Calculated properties

FeCoNi6 (space group P4/mmm, no. 123) by MACE-MPA-0 (machine-learned potential) -> single-crystal elastic constant C44 138.7 GPa, Poisson's ratio (Voigt–Reuss–Hill average) 0.289, longitudinal sound speed in the polycrystalline material 6.376 km/s, transverse wave speed c_T in a polycrystalline solid 3.474 km/s, Debye temperature from elastic constants 517.6 K